Task: estimate the HISS result for an N dangling bond (backed by two Si) near the interface of nitrided SiO2 on Si(001) (1.9 Å into the amorphous SiO2 from interface 2, total charge -1, reaction: N-H + H in a bond of the channel → bare N + H2) (remark: one path at one site in one model; the bonds that change differ from those named; not checked against measurements).
Answer: energy of the initial state relative to the neutral dangling bond alone, H2 in the gas and an electron at the conduction edge of Si -1.54 eV, energy of the transition state relative to the neutral dangling bond alone, H2 in the gas and an electron at the conduction edge of Si -0.21 eV and energy of the final state relative to the neutral dangling bond alone, H2 in the gas and an electron at the conduction edge of Si -0.43 eV

Task: estimate the HISS result for near-interface trivalent silicon (two Si back bonds, one O back bond), HfO<sub>2</sub>/SiO<sub>2</sub> bilayer on Si(001) (0.5 Å into the Si from interface 4, the lower (001) face of Si against SiO2, total charge -1, reaction: Si-H + H in a bond of the channel → bare Si + H2) (remark: one path at one site in one model; the bonds that change differ from those named; the same calculation in HSE06 missed its lab check).
Answer: energy of the initial state relative to the neutral dangling bond alone, H2 in the gas and an electron at the conduction edge of Si -0.87 eV and energy of the transition state relative to the neutral dangling bond alone, H2 in the gas and an electron at the conduction edge of Si 0.91 eV